Computed values

HISS run on TiSi2Se6 (P-31m) finished: frequency of the lowest Γ-point optical mode (negative values denote imaginary frequencies) = 83.39 cm⁻¹
HISS run on MnAlSn (I4mm) (remark: without LO-TO splitting) finished: highest optical phonon frequency at Γ = 402 cm⁻¹
DFT (r2SCAN) run on Zr2CSi (P63/mmc) finished: ρ_calc = 5.698 g cm⁻³, average distance from each atom to its closest neighbor = 2.445 Å, a-axis length = 3.323 Å, c = 13.56 Å, mean distance between the zirconium site and the 3 closest atoms = 2.312 Å
DFT (PBEsol) run on Sn3Ge8Si (P3m1, no. 156) finished: C44 = 29.04 GPa, Poisson's ratio from the Hill-averaged bulk and shear moduli = 0.269, theoretical Vickers hardness (Hv, empirical model) = 4.910 GPa, polycrystalline longitudinal elastic wave velocity vl = 4.424 km s⁻¹, transverse elastic wave velocity in the polycrystal = 2.485 km s⁻¹, Debye characteristic temperature from elastic data = 280.2 K
r²SCAN+SOC run on SnAgAu (P4/nmm, no. 129) finished: volume = 20.2 Å³ per atom
HISS run on IrNb4 (I4/m, no. 87) finished: frequency of the lowest Γ-point optical mode (negative values denote imaginary frequencies) = 115.7 cm⁻¹
PET-MAD-S 1.6 (machine-learned potential) run on ZnCd2MgTe4 (Pmm2, no. 25) finished: G_Hill = 15.18 GPa, isotropic Young's modulus in the Voigt–Reuss–Hill (VRH) scheme = 40.37 GPa, Poisson's ratio from the Hill-averaged bulk and shear moduli = 0.329, polycrystalline longitudinal elastic wave velocity vl = 3.393 km s⁻¹, transverse elastic wave velocity in the polycrystal = 1.711 km s⁻¹, Debye characteristic temperature from elastic data = 178.1 K
r²SCAN+SOC run on Al3GaP2Sb2 (Cm, no. 8) finished: calculated energy gap = 0.80 eV
OFR2 run on Ca2LaAl9 (R-3m) finished: electronic DOS in a window of about ±0.4 eV centered on the Fermi energy = 0.456 states/eV per atom
MACE-MPA-0 (machine-learned potential) run on WNb3 (Pm-3n, no. 223) finished: volume = 17.9 Å³ per atom
HSE12 run on SbInO3 (Pnma, no. 62) finished: calculated energy gap = 3.27 eV
MACE-MPA-0 (machine-learned potential) run on Mg2CaEuSr2 (I4/mmm, no. 139) (remark: not the ground state) finished: frequency of the lowest Γ-point optical mode (negative values denote imaginary frequencies) = 47.97 cm⁻¹
r²SCAN+rVV10 run on Sn2FeLiO6 (R3, no. 146) (remark: not the ground state) finished: E_form = -1.87 eV per atom
PET-OMAD-S (machine-learned potential) run on In2Pd (Fm-3m, no. 225) finished: G_Hill = 20.22 GPa, isotropic Young's modulus in the Voigt–Reuss–Hill (VRH) scheme = 56.03 GPa, C11 = 108.3 GPa, C12 = 68.45 GPa, C44 = 20.42 GPa, Γ-point frequency of the computational cell's topmost phonon branch = 171.9 cm⁻¹
hybrid DFT (HSE06) run on HgSr2O2Cl2 (C2/m, no. 12), +1% biaxial strain in the (001) plane finished: calculated direct band gap = 5.292 eV
hybrid DFT (HSE06) run on CaSrS2O8 (P-3m1, no. 164) finished: calculated energy gap = 7.14 eV
CAM-B3LYP run on CdCu2GeS2Se2 (Fmm2, no. 42), -3.6% biaxial strain in the (001) plane, other dimensions held finished: calculated energy gap = 4.14 eV
OFR2 run on GaCu2Mn (Fm-3m, no. 225) finished: electronic DOS in a window of about ±0.2 eV centered on the Fermi energy = 0.313 states/eV per atom, average vF = 7.926 10⁵ m/s, spin polarization near EF = 0.36 %, largest local magnetic moment (spin contribution) = 3.584 μB
hybrid DFT (HSE06) run on Bi2HgInP2 (Pm, no. 6) finished: Debye characteristic temperature from elastic data = 147.6 K
DD-r²SCANH run on Mg4HgS2Se3 (R3m) finished: calculated energy gap = 2.32 eV
r²SCAN+SOC run on C15 NaPt2 (Fd-3m) finished: E_form = -0.40 eV per atom
PBEsol+U run on Ruddlesden-Popper TiSr2O4, +1.5% biaxial strain in the (110) plane finished: calculated direct band gap = 2.626 eV
MS0 run on IrRu3 (P63/mmc) finished: calculated energy gap = 0.00 eV
DFT (PBEsol) run on AuCaSr2 (P4mm, no. 99) finished: volume = 35.5 Å³ per atom
DFT (r2SCAN) run on SiO2 (C2221) finished: frequency of the lowest Γ-point optical mode (negative values denote imaginary frequencies) = 51.24 cm⁻¹, ⟨ε∞⟩ = 2.151, long-wavelength index of refraction (isotropic average) = 1.467; vs lab value: SiO2 (amorphous): electronic permittivity = 2.13 (293 K, square of refractive index), refractive index = 1.45 (infrared)
r²SCAN+rVV10 run on Co6ZrHfSc4 (I4/mmm, no. 139) finished: electronic DOS in a window of about ±0.4 eV centered on the Fermi energy = 0.386 states/eV per atom, spin polarization near EF = 38.94 %, largest local magnetic moment (spin contribution) = 1.155 μB
DFT (r2SCAN) run on YTl2BiSe2S2 (P2/m) finished: E_form = -1.10 eV per atom
PET-OMAD-S (machine-learned potential) run on GaIn6PAs6 (R3m, no. 160) finished: C44 = 22.04 GPa, Poisson's ratio from the Hill-averaged bulk and shear moduli = 0.300, theoretical Vickers hardness (Hv, empirical model) = 3.845 GPa, polycrystalline longitudinal elastic wave velocity vl = 4.056 km s⁻¹, transverse elastic wave velocity in the polycrystal = 2.166 km s⁻¹, Debye characteristic temperature from elastic data = 239.9 K
DFT (r2SCAN) run on SnMg4GeO8 (F-43m, no. 216) finished: E_form = -2.56 eV per atom
DFT (r2SCAN) run on Fe2Sb2O7 (C2/m, no. 12) (remark: not the ground state; without LO-TO splitting) finished: highest optical phonon frequency at Γ = 885 cm⁻¹
DFT (PBEsol) run on Zr2MgC (P63/mmc, no. 194) finished: electronic DOS in a window of about ±0.2 eV centered on the Fermi energy = 0.764 states/eV per atom, C11 = 199.4 GPa, C12 = 75.70 GPa, C13 = 33.59 GPa, C33 = 156.7 GPa, C44 = -3.20 GPa
DFT (r2SCAN) run on Ni2HfSi2 (I4/mmm, no. 139) finished: ρλ along the c-axis = 7.110 10⁻¹⁶ Ω m²